| formula | space group | theory | remark | mixing energy relative to Sc2Zr3Co2 and Sc2Hf3Co2 in the C2/m structure [meV/atom] |
|---|---|---|---|---|
| Sc2HfZr2Co2 | P1, no. 1 | HSE12 | doubtful: it includes the strain energy of another functional's geometry | 0.773 |